Ti$_{2}$ZrMoS$_{8}$ (space group C2/m, #12) by GFN1-xTB (tight binding) -> lowest optical-branch frequency at the BZ center (negative for an imaginary mode) -79.56 1/cm
Hf2SnSiO8 (space group I-4m2), +3% biaxial strain in the (100) plane by DFT (PBEsol) -> lowest optical-branch frequency at the BZ center (negative for an imaginary mode) -49.27 1/cm, mean clamped-ion dielectric constant 4.439, orientationally averaged refractive index in the long-wavelength limit 2.107
InAlPSb (space group Pmm2), on the lattice of InGaPSb by DFT (r2SCAN) -> lowest optical-branch frequency at the BZ center (negative for an imaginary mode) 69.25 1/cm
half-Heusler TaFeSb (space group F$\bar{4}$3m, #216) by DFT (r2SCAN) -> lowest optical-branch frequency at the BZ center (negative for an imaginary mode) 181.2 1/cm
CsKH$_{6}$PbO$_{6}$ (space group R3, #146) by SevenNet-0 (machine-learned potential) -> lowest optical-branch frequency at the BZ center (negative for an imaginary mode) 54.68 1/cm
titanium disulphide (space group P$\bar{3}$m1, #164) by DFT (LDA) -> lowest optical-branch frequency at the BZ center (negative for an imaginary mode) 183.8 1/cm
ordered Sn$_{0.25}$Si$_{0.5}$Ge$_{0.25}$O$_{2}$ (space group P1, #1) by DFT (r2SCAN) -> lowest optical-branch frequency at the BZ center (negative for an imaginary mode) 76.65 1/cm, mean clamped-ion dielectric constant 2.588, orientationally averaged refractive index in the long-wavelength limit 1.609
MgHg5S6 (space group P3m1) by PET-OMat-S (machine-learned potential) -> lowest optical-branch frequency at the BZ center (negative for an imaginary mode) 19.33 1/cm